{"formula": "orthorhombic W₂MoReS₈", "sg": "Imm2", "case": "neutral Mo interstitial, supercell of 24 atoms", "xc": "r²SCAN+rVV10", "remark": "doubtful: the cells may differ in a second way, such as a distortion that only some of them made, so their differences needn't come from the stated change", "N(E) within ~0.4 eV of EF [states/eV per atom]": 0.299}
{"formula": "orthorhombic Ti₃GaC", "sg": "Cmcm", "xc": "DFT-PBEsol", "N(E) within ~0.4 eV of EF [states/eV per atom]": 0.677}
{"formula": "trigonal AuAgIn", "sg": "P3m1", "xc": "DFT-PBEsol", "remark": "doubtful", "N(E) within ~0.4 eV of EF [states/eV per atom]": 0.294}
{"formula": "HfCuAl5", "sg": "P4/mmm", "case": "neutral Cu-on-Hf antisite, 28-atom cell", "xc": "DFT-PBEsol", "N(E) within ~0.4 eV of EF [states/eV per atom]": 0.399}